{"compound": "Ba2 Ca1 S3", "space_group": "P-3m1", "system": "holes", "method": "HSE06+SOC", "(S²σ/τ)_max at T = 300 K subject to abs(S) ≥ 100 μV/K [×10¹⁰ W/(m K² s)]": 10}
{"compound": "rubidium telluride", "space_group": "P63/mmc", "method": "r2SCAN+rVV10 and r2SCAN", "frequency of the strongest IR mode [1/cm]": 59, "integrated intensity of the strongest infrared absorption band [km/mol]": 69.0, "sum of infrared (IR) band intensities [km/mol]": 188, "frequency of the highest polar LO mode [1/cm]": 130}
{"compound": "ordered Ga0.25Al1.75O3", "space_group": "R-3", "system": "conduction electrons", "method": "r2SCAN+SOC", "Seebeck coefficient (1e+18 cm⁻³ doping, 600 K) [uV/K]": -473, "Seebeck coefficient (1e+19 cm⁻³ doping, 600 K) [uV/K]": -278, "Seebeck coefficient (1e+20 cm⁻³ doping, 600 K) [uV/K]": -110}
{"compound": "hexagonal terbium(III) hydroxide", "space_group": "P63/m", "method": "DFT-r2SCAN", "vibrational free energy at 50 K [meV per atom]": 163, "vibrational free energy at 100 K [meV per atom]": 162, "vibrational free energy at 200 K [meV per atom]": 155, "vibrational free energy at 298 K [meV per atom]": 143, "vibrational free energy at 600 K [meV per atom]": 74, "vibrational free energy at 1000 K [meV per atom]": -64}